Calculated properties

Formula & Space group & Theory & Remark & Mixing energy relative to RbI and RbH in the Fm$\bar{3}$m structure [meV per atom] \\
\hline
Rb4HI3 & Pm-3m & LDA & doubtful: the cell and its end members may not have kept one structure & 69.83 \\
Rb$_4$H$_3$I & Pm$\bar{3}$m, cubic & LDA & doubtful: the cell and its end members may not have kept one structure & 135.6 \\